Calculated properties

crystal  space group  theory  transparency bandwidth above the lowest plasmon energy [eV]  spectral width of the hyperbolic region [eV]  CIELAB chroma  CIE L*  redness (a*)  b* (yellowness/blueness)
tetragonal Ag2Sr3O4Cl2  I4/mmm, no. 139  DFT-r2SCAN  0.00  1.17  11  37  8  -8